{"formula": "monoclinic ordered Hf0.4Zr0.6Se0.8Te1.2", "sg": "Cm, monoclinic", "xc": "rVV10", "V/N [Å3/atom]": 29.4}
{"formula": "orthorhombic hafnium pentatelluride (HfTe5)", "sg": "Cmcm, orthorhombic", "xc": "HSE", "computed gap between the highest occupied and lowest unoccupied levels [eV]": 0.022}